DFT results

compound  symmetry  case  theory  V/N [Å³ per atom]
TaMoN2  P-6m2  at 6 GPa  CHGNet 0.3.0 (machine-learned potential)  10.4